Simulation summary

According to DFT (PBEsol), CoNiTa4 in P4/nmm (2 + 2 superlattice) has a volume of 16.9 Å^3/atom.
At the DFT-LDA level, SrCo2As2 in I4/mmm shows a DOS within ~0.4 eV of E_F of 0.802 states/eV per atom, a spin polarisation in the vicinity of the Fermi level of 10.62 % and a maximum site-projected spin moment of 0.456 Bohr magnetons.
According to r2SCAN meta-GGA, MnP-type RhSi has a formation energy per atom of -0.85 eV atom⁻¹. Experiment gives RhSi (P213) a formation enthalpy of -122.17 kJ/mol.
At the SCAN level, Nb6IrAu in P-4m2 (2:2 superlattice) (remark: doubtful: it includes the strain energy of another functional's geometry) shows a formation energy per atom of -0.41 eV atom⁻¹.